Within DFT (PBE), TiBiFe2O6 [#146] (uniaxially strained by -1.5% along [0001]) (remark: not the ground state) is found to have a density of states within about 0.2 eV of the Fermi level of 0.527 states/eV per atom, a spin polarisation near the Fermi level of -99.99 % and a largest spin moment on one atom of 4.023 μB.
PtMoS4 [#10] (at p = 1 GPa) was studied in optB88-vdW, where its density of states within about 0.2 eV of the Fermi level equals 0.579 states/eV per atom.